Calculated properties

Calculations on the band of the C-H stretch of CH bonded to two C and O (3 modes per cell) at the reacting site after the step O-H* + Hf(OiPr)4 → O-Hf(OiPr)3* + iPrOH on (101) surface of α-cristobalite SiO2 with 4.9 Q³ silanols/nm² (cell covering 1.6 square nanometres) with r2SCAN+rVV10 (remark: not checked against measurements; the product may have lower forms) yield an integrated IR absorption intensity per cell, polarised along the surface normal of 40 km/mol.